Computed values

DFT (r2SCAN) gives Sc$_{4}$As$_{3}$Te [P6$_{3}$/mmc] an average Bader charge of Sc of 1.64 e, an average Bader charge of As of -1.76 e and an average Bader charge of Te of -1.30 e.
r2SCAN+rVV10 gives Ba$_{4}$HfAs$_{4}$ [P4$_{2}$/nmc] an average Bader charge of Ba of 1.33 e, an average Bader charge of Hf of 1.59 e and an average Bader charge of As of -1.73 e.
DFT (r2SCAN) gives SrMg$_{11}$Pd [C2/m] an average Bader charge of Sr of 1.26 e and an average Bader charge of Pd of -5.66 e.
DFT (r2SCAN) gives Sr$_{2}$Au$_{4}$AlSn$_{3}$ [P$\bar{4}$m2] an average Bader charge of Sr of 1.43 e, an average Bader charge of Au of -1.28 e, an average Bader charge of Al of 1.37 e and an average Bader charge of Sn of 0.30 e.